DFT results

Compound & Symmetry & Case & Theory & Computed widest band gap in the vicinity of the Fermi level [eV] & Computed electronic gap between occupied and empty levels [eV] \\
\hline
ZrTiGe$_{2}$O$_{8}$ & No. 3 & Vac$_\text{O}$[0] defect (next to 1 Ge and 1 Ti), 24-atom supercell & DFT-HSE06 & 2.383 & 2.383 \\
silver metavanadate (AgVO$_{3}$) & No. 1 & Au$_\text{Ag}$ defect (site 2 of 4), substituted fraction x = 1/8 & GAM & 1.432 & 1.432 \\